Computed values

| crystal | space group | case | functional | remark | result |
|---|---|---|---|---|---|
| monoclinic InWO₄F | C2/m | phosphorus replacing oxygen (site 1 of 3), 1 in every 16 substituted | r2SCAN | - | total magnetization of the cell 1 Bohr magnetons; max. atomic spin moment ms 0.464 Bohr magnetons |
| CsAu3S2 | P-3m1 | Cl substituting for S, 1 in 12 | PBEsol | - | total magnetization of the cell 0.959 Bohr magnetons; max. atomic spin moment ms 0.152 Bohr magnetons |
| rhombohedral GaAl₆Sb₇ | R3m | neutral vacancy on the antimony sublattice (site 6 of 7), 42 atoms/cell | HSE06 | doubtful | total magnetization of the cell 0.500 Bohr magnetons; max. atomic spin moment ms 0.076 Bohr magnetons |
| Se2F | P1 | Cl substituting for Se (site 4 of 4), 6.25% Cl | r²SCAN+D3(BJ) | - | total magnetization of the cell 1 Bohr magnetons; max. atomic spin moment ms 0.250 Bohr magnetons |
| Ag₂RuBr₆ | - | neutral vacancy on the silver sublattice in a sheet, 36 atoms/cell | r2SCAN | - | total magnetization of the cell 9 Bohr magnetons; max. atomic spin moment ms 1.342 Bohr magnetons |
| rhombohedral Ba₄NiO₆ | R3̄c | neutral vacancy on the barium sublattice (6-fold site), 44 atoms/cell | PBEsol | doubtful: the moment doesn't fit the electron count, so bands are partly filled on this k-mesh | total magnetization of the cell 1.153 Bohr magnetons; max. atomic spin moment ms 0.104 Bohr magnetons |
| CuAl2O4 | I41/amd | Mg substituting for Cu, 1 in 4 | HSE06 | - | total magnetization of the cell 3 Bohr magnetons; max. atomic spin moment ms 0.823 Bohr magnetons |
| ZnN2H4Te | P21 | neutral H vacancy (site 3 of 4), 32-atom cell | PBEsol | - | total magnetization of the cell 1 Bohr magnetons |
| CaRuO4 | I41/amd | La substituting for Ca, 1 in 6 | optB88-vdW | doubtful | total magnetization of the cell 0.008 Bohr magnetons; max. atomic spin moment ms 0.951 Bohr magnetons |
| triclinic BaAgF₅ | P1̄ | neutral vacancy on the fluorine sublattice (site 2 of 5), 28 atoms/cell | rMS-RPBEl | - | total magnetization of the cell 0.999 Bohr magnetons; max. atomic spin moment ms 0.532 Bohr magnetons |
| monoclinic Mg₂Zn₂Se₃Te | Cm | antimony replacing selenium (next to 1 Mg and 3 Zn), 1 in every 12 substituted | PBEsol+U | - | total magnetization of the cell 0.994 Bohr magnetons; max. atomic spin moment ms 0.214 Bohr magnetons |
| monoclinic In₂Ga₂AlN₅ | Cm | carbon replacing nitrogen (next to 2 Ga and 2 In), 1 in every 25 substituted | EV93 | - | total magnetization of the cell 1 Bohr magnetons; max. atomic spin moment ms 0.261 Bohr magnetons |